First-principles data

crystal & functional & remark & shortest interatomic distance to Al at the top of the lowest hopping barrier [Å] & perpendicular height at the transition state for the most favourable hop, referenced to the clean surface's highest atom [Å] & adatom spin moment magnitude (Hirshfeld) at the lowest-barrier hopping saddle point [Bohr magnetons] \\
\hline
Cu monomer on Al(111) with a quarter of the first-layer atoms replaced by Ta & r2SCAN+rVV10 & the added element's arrangement is assumed & 2.33 & 1.62 & 0.00 \\